Simulation summary

Crystal	Symmetry	System	Method	Remark	Result
Ba2ThAg2Se5	C2/m, no. 12	Ba-site Rb, 1-in-6 replacement	HSE06	doubtful: it includes the strain energy of another functional's geometry	substitution energy 3.4 eV
Sc4Pt3Ga	R-3m, no. 166	Ga-site Si, 1-in-4 replacement	PBEsol	-	density of states within about 0.4 eV of the Fermi level 0.635 states/eV per atom
Cu3PS2Se2	Pmn21	Br substituting for Se (site 1 of 2), 1 in 8	HSE06	-	calculated widest gap near the Fermi level 1.508 eV; calculated gap between filled and empty levels 0.000 eV
rock-salt ScSe	-	(110) face, 21.0 Å thick film	r2SCAN	-	density of states within about 0.2 eV of the Fermi level 0.630 states/eV per atom